With PBEsol on rescaled r2SCAN geometries, we obtain for one additional H atom incorporated in an amorphous W4N matrix (saddle point that sets the percolation threshold energy in one cell, nearby W at 1.85, 1.87 and 1.88 Å, not ZPE-corrected) (remark: not checked against measurements; for H in metallic glasses such barriers are mostly above the measured ones; a learned potential made the glass) an energy barrier to permeation per permeating atom measured from gas-phase H2 of 0.40 eV and a diffusion activation energy of 0.84 eV. With PBEsol on rescaled r2SCAN geometries, we obtain for one additional H atom incorporated in an amorphous Cu60Zr40 matrix (one model cell, saddle point controlling the easiest unbounded migration path, neighbouring Cu (1.67 Å) and Zr (2.07, 2.14, 2.33 Å), no ZPE) (remark: the same calculation in r2SCAN missed its lab check on diffusion barriers; for H in metallic glasses such barriers are mostly above the measured ones; a learned potential made the glass) an energy barrier to permeation per permeating atom measured from gas-phase H2 of -0.23 eV and a diffusion activation energy of 0.75 eV.